{"formula": "tetragonal In3 La2", "sg": "No. 127", "xc": "DFT (r2SCAN)", "electron occupation of the 5d subshell per lanthanum atom": 2.0, "occupied La 5d band center relative to the Fermi level [eV]": -1.53, "electron occupation of the 4f subshell per lanthanum atom": 0.1, "occupied La 4f band center relative to the Fermi level [eV]": -0.99, "electron occupation of the 5s subshell per indium atom": 1.1, "occupied In 5s band center relative to the Fermi level [eV]": -5.47}
{"formula": "rhombohedral Ga2 Ni3 S2", "sg": "No. 166", "xc": "DFT (r2SCAN)", "electron occupation of the 3d subshell per nickel atom": 8.8, "occupied Ni 3d band center relative to the Fermi level [eV]": -2.38, "electron occupation of the 4s subshell per gallium atom": 1.4, "occupied Ga 4s band center relative to the Fermi level [eV]": -6.31, "electron occupation of the 4p subshell per gallium atom": 2.0, "electron occupation of the 3p subshell per sulfur atom": 4.4}
{"formula": "triclinic C17H15NO4", "sg": "No. 1", "xc": "r2SCAN+rVV10", "electron occupation of the 2p subshell per nitrogen atom": 1.9, "occupied N 2p band centre relative to the VBM [eV]": -7.68}
{"formula": "KIn(TeO3)2", "sg": "Pnma", "xc": "DFT (r2SCAN)", "electron occupation of the 5s subshell per tellurium atom": 1.3, "occupied Te 5s band centre relative to the VBM [eV]": -8.12, "electron occupation of the 5p subshell per tellurium atom": 2.0, "occupied Te 5p band centre relative to the VBM [eV]": -4.00, "electron occupation of the 2p subshell per oxygen atom": 5.0, "occupied O 2p band centre relative to the VBM [eV]": -2.29}
{"formula": "tetragonal Ag4 Cu3", "sg": "No. 139", "xc": "DFT (r2SCAN)", "electron occupation of the 3d subshell per copper atom": 9.8, "occupied Cu 3d band center relative to the Fermi level [eV]": -2.67, "electron occupation of the 4d subshell per silver atom": 9.9, "occupied Ag 4d band center relative to the Fermi level [eV]": -4.99}
{"formula": "U2Co2Al", "sg": "P4/mbm", "xc": "DFT (r2SCAN)", "electron occupation of the 3p subshell per aluminum atom": 1.8, "occupied Al 3p band center relative to the Fermi level [eV]": -2.49}
{"formula": "orthorhombic Pt1 Sc2 Zn2", "sg": "No. 65", "xc": "DFT (r2SCAN)", "electron occupation of the 3d subshell per scandium atom": 2.0, "occupied Sc 3d band center relative to the Fermi level [eV]": -2.10, "electron occupation of the 5d subshell per platinum atom": 9.1, "occupied Pt 5d band center relative to the Fermi level [eV]": -3.57, "electron occupation of the 3d subshell per zinc atom": 9.9, "occupied Zn 3d band center relative to the Fermi level [eV]": -7.48}
{"formula": "hexagonal C3H3Br2Cu2N3", "sg": "No. 186", "xc": "r2SCAN+rVV10", "electron occupation of the 1s subshell per hydrogen atom": 0.6, "occupied H 1s band centre relative to the VBM [eV]": -8.07, "electron occupation of the 4p subshell per bromine atom": 5.6, "occupied Br 4p band centre relative to the VBM [eV]": -3.45}
{"formula": "LiTlPtF6", "sg": "P-31c", "xc": "DFT (r2SCAN)", "electron occupation of the 2p subshell per fluorine atom": 5.6, "occupied F 2p band centre relative to the VBM [eV]": -3.71}
{"formula": "orthorhombic As1 O4 Sc1", "sg": "No. 63", "xc": "DFT (r2SCAN)", "electron occupation of the 2p subshell per oxygen atom": 5.0, "occupied O 2p band centre relative to the VBM [eV]": -2.52}
{"formula": "monoclinic Ir1 La4 Si1", "sg": "No. 11", "xc": "DFT (r2SCAN)", "electron occupation of the 3p subshell per silicon atom": 3.0, "occupied Si 3p band center relative to the Fermi level [eV]": -1.72}
{"formula": "HfPdZnAl", "sg": "F-43m", "xc": "DFT (r2SCAN)", "electron occupation of the 3p subshell per aluminum atom": 2.7, "occupied Al 3p band center relative to the Fermi level [eV]": -3.80}
{"formula": "monoclinic F2 H4 N2 Si1", "sg": "No. 12", "xc": "r2SCAN+rVV10", "electron occupation of the 3p subshell per silicon atom": 1.0, "occupied Si 3p band centre relative to the VBM [eV]": -4.68, "electron occupation of the 2p subshell per nitrogen atom": 4.4, "occupied N 2p band centre relative to the VBM [eV]": -4.08, "electron occupation of the 1s subshell per hydrogen atom": 0.4, "occupied H 1s band centre relative to the VBM [eV]": -5.73}
{"formula": "triclinic As1 Bi25 O39", "sg": "No. 1", "xc": "DFT (r2SCAN)", "electron occupation of the 4p subshell per arsenic atom": 1.2, "occupied As 4p band center relative to the Fermi level [eV]": -7.87, "electron occupation of the 2p subshell per oxygen atom": 4.8, "occupied O 2p band center relative to the Fermi level [eV]": -5.25}
{"formula": "orthorhombic Al1 Ba2 Sb1 Te5", "sg": "No. 36", "xc": "r2SCAN+rVV10", "electron occupation of the 5s subshell per tellurium atom": 1.8, "occupied Te 5s band centre relative to the VBM [eV]": -10.52, "electron occupation of the 5p subshell per tellurium atom": 4.8, "occupied Te 5p band centre relative to the VBM [eV]": -1.93}
{"formula": "orthorhombic Zr(SO4)2·4H2O", "sg": "No. 70", "xc": "r2SCAN+rVV10", "electron occupation of the 2p subshell per oxygen atom": 4.9, "occupied O 2p band centre relative to the VBM [eV]": -3.25}
{"formula": "LaNb8O14", "sg": "Pbam", "xc": "DFT (r2SCAN)", "electron occupation of the 2p subshell per oxygen atom": 4.9, "occupied O 2p band center relative to the Fermi level [eV]": -6.00}
{"formula": "Ca2CoRu3B4", "sg": "P-4m2", "xc": "DFT (r2SCAN)", "electron occupation of the 3d subshell per cobalt atom": 7.9, "occupied Co 3d band center relative to the Fermi level [eV]": -1.84, "electron occupation of the 4d subshell per ruthenium atom": 7.4, "occupied Ru 4d band center relative to the Fermi level [eV]": -3.03, "electron occupation of the 2p subshell per boron atom": 2.4, "occupied B 2p band center relative to the Fermi level [eV]": -3.48}
{"formula": "hexagonal Al1 Au1 N2 Ti4", "sg": "No. 187", "xc": "DFT (r2SCAN)", "electron occupation of the 2p subshell per nitrogen atom": 4.1, "occupied N 2p band center relative to the Fermi level [eV]": -5.56}
{"formula": "tetragonal Mg1 Te1", "sg": "No. 129", "xc": "r2SCAN+rVV10", "electron occupation of the 5s subshell per tellurium atom": 1.9, "occupied Te 5s band centre relative to the VBM [eV]": -10.32, "electron occupation of the 5p subshell per tellurium atom": 5.2, "occupied Te 5p band centre relative to the VBM [eV]": -1.81}
{"formula": "DyGa3", "sg": "Pm-3m", "xc": "DFT (r2SCAN)", "electron occupation of the 5d subshell per dysprosium atom": 2.6, "occupied Dy 5d band center relative to the Fermi level [eV]": -2.73, "electron occupation of the 4s subshell per gallium atom": 1.1, "occupied Ga 4s band center relative to the Fermi level [eV]": -6.08, "electron occupation of the 4p subshell per gallium atom": 1.9, "occupied Ga 4p band center relative to the Fermi level [eV]": -3.25}
{"formula": "monoclinic Rh1 Sr1 Zn3", "sg": "No. 12", "xc": "DFT (r2SCAN)", "electron occupation of the 4d subshell per rhodium atom": 8.9, "occupied Rh 4d band center relative to the Fermi level [eV]": -2.31, "electron occupation of the 3d subshell per zinc atom": 10, "occupied Zn 3d band center relative to the Fermi level [eV]": -7.41}
{"formula": "tetragonal Cr1 In1 Ni6", "sg": "No. 123", "xc": "DFT (r2SCAN)", "electron occupation of the 5p subshell per indium atom": 2.5, "occupied In 5p band center relative to the Fermi level [eV]": -4.14}
{"formula": "hexagonal close-packed La", "xc": "DFT (r2SCAN)", "electron occupation of the 5d subshell per lanthanum atom": 2.2, "occupied La 5d band center relative to the Fermi level [eV]": -0.89, "electron occupation of the 4f subshell per lanthanum atom": 0.1, "occupied La 4f band center relative to the Fermi level [eV]": -0.60}
{"formula": "Ca3Cr3(PO4)4", "sg": "P-1", "xc": "r2SCAN+U", "electron occupation of the 3d subshell per chromium atom": 4.4, "occupied Cr 3d band centre relative to the VBM [eV]": -1.40, "electron occupation of the 3p subshell per phosphorus atom": 1.0, "occupied P 3p band centre relative to the VBM [eV]": -7.01, "electron occupation of the 2p subshell per oxygen atom": 5.1, "occupied O 2p band centre relative to the VBM [eV]": -4.81}
{"formula": "orthorhombic Ag2 Ba2 O2 Se2 Zn1", "sg": "No. 64", "xc": "DFT (r2SCAN)", "electron occupation of the 4d subshell per silver atom": 9.9, "occupied Ag 4d band centre relative to the VBM [eV]": -3.62, "electron occupation of the 5p subshell per barium atom": 5.9, "occupied Ba 5p band centre relative to the VBM [eV]": -12.04, "electron occupation of the 3d subshell per zinc atom": 9.9, "occupied Zn 3d band centre relative to the VBM [eV]": -6.20}
{"formula": "tetragonal Au3 Ga4 La2 Pt1", "sg": "No. 115", "xc": "DFT (r2SCAN)", "electron occupation of the 5d subshell per lanthanum atom": 2.1, "occupied La 5d band center relative to the Fermi level [eV]": -2.57, "electron occupation of the 4f subshell per lanthanum atom": 0.2, "occupied La 4f band center relative to the Fermi level [eV]": -2.00, "electron occupation of the 5d subshell per platinum atom": 9.0, "occupied Pt 5d band center relative to the Fermi level [eV]": -3.30}
{"formula": "orthorhombic Ca8 Mg2 Sn1", "sg": "No. 71", "xc": "DFT (r2SCAN)", "electron occupation of the 5s subshell per tin atom": 1.8, "occupied Sn 5s band center relative to the Fermi level [eV]": -7.17, "electron occupation of the 5p subshell per tin atom": 4.5, "occupied Sn 5p band center relative to the Fermi level [eV]": -1.78}
{"formula": "monoclinic Mn2 Rh1 S6", "sg": "No. 12", "xc": "r2SCAN+rVV10", "electron occupation of the 3d subshell per manganese atom": 5.3, "occupied Mn 3d band center relative to the Fermi level [eV]": -3.43, "electron occupation of the 4d subshell per rhodium atom": 7.7, "occupied Rh 4d band center relative to the Fermi level [eV]": -2.77, "electron occupation of the 3p subshell per sulfur atom": 4.5, "occupied S 3p band center relative to the Fermi level [eV]": -3.16}
{"formula": "tetragonal Hf1 In1 N1 Y2", "sg": "No. 123", "xc": "DFT (r2SCAN)", "electron occupation of the 5p subshell per indium atom": 2.5, "occupied In 5p band center relative to the Fermi level [eV]": -2.05, "electron occupation of the 2p subshell per nitrogen atom": 4.1, "occupied N 2p band center relative to the Fermi level [eV]": -4.42}
{"formula": "orthorhombic Ba1 Li1 Lu1 O3", "sg": "No. 63", "xc": "DFT (r2SCAN)", "electron occupation of the 2p subshell per oxygen atom": 5.2, "occupied O 2p band centre relative to the VBM [eV]": -1.70}
{"formula": "rhombohedral Fe9 Y2 Zr1", "sg": "No. 166", "xc": "DFT (r2SCAN)", "electron occupation of the 4d subshell per yttrium atom": 2.4, "occupied Y 4d band center relative to the Fermi level [eV]": -1.87, "electron occupation of the 4d subshell per zirconium atom": 3.0, "occupied Zr 4d band center relative to the Fermi level [eV]": -2.21, "electron occupation of the 3d subshell per iron atom": 6.8, "occupied Fe 3d band center relative to the Fermi level [eV]": -2.34}